At the HSE06+D3(BJ) level, NbWMoS6 (space group P3m1) (uniaxially strained by +3% along [11-20]) shows an electronic DOS in a window of about ±0.2 eV centered on the Fermi energy of 0.226 states/eV per atom, a strain energy per atom of 9.756 meV per atom and a uniaxial normal stress (compression negative) of 6.145 GPa. According to r²SCAN, Mg3ZnV2O8 (space group R-3m) (+1.2% uniaxial strain along [0001]) has a volume per atom of 10 Å^3/atom. At the N12-SX level, MgSnS2 (space group P4/nmm) (on the lattice of MgSnSe2) (remark: doubtful) shows an onset of the high-absorption region (α ≥ 10/μm) of 2.107 eV and an extinction coefficient κ (λ = 589 nm) of 0.457. According to PBEsol, HfTa2Ge2 (space group P4/mbm) has a volume per atom of 17 Å^3/atom. At the HSE06 level, CaPb2Te3 (space group C2/c) shows a mass density of 6.802 g/cm^3, a nearest-neighbor distance averaged over all atoms of 3.222 Å, an a-axis length of 7.950 Å, a lattice constant b of 13.75 Å, a lattice parameter c of 7.936 Å and a lattice angle β of the conventional cell of 109.5 °. According to PET-OMat-S (machine-learned potential), NiAg2Cu2Al5 (space group Cm) has a volume per atom of 15 Å^3/atom. According to HSE06, RuNi2Al3 (space group P-3m1) has a formation energy from the elements of -0.8 eV/atom. According to SOGGA11, Cu2ZnGeS2Se2 (space group Fmm2) has a formation energy from the elements of -0.2 eV/atom. At the PET-OMat-S (machine-learned potential) level, AlWTiHf2N5 (space group Imm2) (-2% uniaxial strain along [010]) shows a strain energy per atom of 6.701 meV per atom and a uniaxial normal stress (compression negative) of -10.74 GPa. According to PBEsol, Re4FeAl5 (space group P4/mmm) has a mass density of 11.49 g/cm^3, a nearest-neighbor distance averaged over all atoms of 2.584 Å, an a-axis length of 2.968 Å, a lattice parameter c of 15.35 Å and a mean radius of the first coordination shell around the rhenium site of 2.766 Å. At the PET-MAD-S 1.6 (machine-learned potential) level, Pt4Cu3 (space group R3) shows a volume per atom of 14 Å^3/atom. According to HISS, Na2ThSb2 (space group P-3m1) has a calculated direct gap E_g,dir of 1.728 eV and a direction-averaged hole mass m_h (harmonic mean) of 0.309 m_0. According to PBEsol, Mg2ZnO3 (space group I4/mmm) (+1% biaxial strain in the (100) plane) (remark: without LO-TO splitting) has a maximum zone-center phonon frequency (no LO-TO splitting) of 546 cm-1. According to DD-RSH-CAM, CsSr2BiO5 (space group Immm) (cell parameters taken from RbSr2BiO5) has a calculated direct gap E_g,dir of 4.359 eV. According to MACE-MPA-0 (machine-learned potential), Cu5Zn2Ga (space group I4/mmm) (uniaxially strained by +2.4% along [110]) has a strain energy per atom of 1.407 meV per atom and a uniaxial normal stress (compression negative) of 1.316 GPa. According to SevenNet-l3i5 (machine-learned potential), LuCu6Se8 (space group Fm-3m) has a polycrystalline longitudinal sound velocity of 3.365 km/s, a polycrystalline shear wave velocity of 1.035 km/s and a Debye characteristic temperature from elastic data of 117.8 K.